an antiparallel bilayer of MgBr2 sliding from AbC AcB to AbC BaC stacking, sites lettered from the bottom, anions in capitals by r2SCAN+rVV10 (remark: not checked against measurements) → shear DW energy (FK model) 0.419 eV/nm, FK-model line energy of a tensile stacking boundary 0.687 eV/nm, tensile domain-wall width w from the Frenkel-Kontorova (FK) model 5.99 nm
V_O+F near the SiO₂/relaxed Si₀.₅Ge₀.₅(001) interface, z = 0.0 Å into amorphous SiO₂, with z = 0 at interface 1 by HISS (remark: one site in one model; its depth differs with its charge; the same calculation in HSE06 missed its lab check) → trap energy E_T − E_V for the +1/-1 transition, with respect to the Si₀.₅Ge₀.₅ valence band 0.74 eV